DFT results

GdMgZn in P-62m, hexagonal
functional: PBE
magnetization M: 2.51 μ_B/atom

Au3Zn in I4/mcm, tetragonal
functional: r2SCAN
magnetization M: 0.00 μ_B/atom

KMnF4 in P-1
functional: PBEsol
magnetization M: 0.00 μ_B/atom

cotunnite-type barium fluoride
functional: PBE
magnetization M: 0.00 μ_B/atom

K2PdTe2 in Immm, orthorhombic
functional: HSE06
magnetization M: 0.00 μ_B/atom

YAgGe in P-62m
functional: PBE
magnetization M: 0.00 μ_B/atom

Cu3PSe3S in Pmn21
functional: r²SCAN+D3
magnetization M: 0.00 μ_B/atom

Cr2(CN2)3 (chromium carbodiimide) in R-3c, rhombohedral
functional: r2SCAN
remark: the magnetic order is undecided
magnetization M: 0.55 μ_B/atom

CsAgPo in Cmcm, orthorhombic
functional: PBE
magnetization M: 0.00 μ_B/atom

V2O5 (vanadium pentoxide) in P4/nmm, tetragonal
functional: r2SCAN
magnetization M: 0.00 μ_B/atom

ZrSiO4 (zirconium silicate) in I41/amd, tetragonal
functional: r²SCAN+rVV10
magnetization M: 0.00 μ_B/atom

GdZnGa in P63mc, hexagonal
functional: r2SCAN
magnetization M: 0.00 μ_B/atom

Re2B3 in R-3m, rhombohedral
functional: PBE
magnetization M: 0.00 μ_B/atom

Rb2O2 (rubidium peroxide) in P42/mnm, tetragonal
functional: r2SCAN
magnetization M: 0.00 μ_B/atom

VCoAsTe in P3m1, trigonal
functional: r2SCAN
magnetization M: 0.77 μ_B/atom

TiCoP in P-62m, hexagonal
functional: r2SCAN
magnetization M: 0.18 μ_B/atom

Sm(OH)S·H2O in Cm
functional: vdW-DF-cx
remark: 4f moments left out
magnetization M: 0.00 μ_B/atom

Co7Ir in Fm-3m, cubic
functional: r2SCAN
magnetization M: 1.78 μ_B/atom

K2NiAs2 in Immm, orthorhombic
functional: PBE
magnetization M: 0.00 μ_B/atom

CrH3TeO6 in R3, rhombohedral
functional: r2SCAN
magnetization M: 0.27 μ_B/atom

KAg4VO4 in F-43m, cubic
functional: r²SCAN+rVV10
magnetization M: 0.00 μ_B/atom

Li5AuO4 in C2/m
functional: PBE
magnetization M: 0.00 μ_B/atom

ScVO3 in Pnma
functional: r²SCAN+rVV10
remark: the magnetic order is undecided
magnetization M: 0.40 μ_B/atom

TaP (tantalum phosphide) in P-6m2, hexagonal
functional: PBE
magnetization M: 0.00 μ_B/atom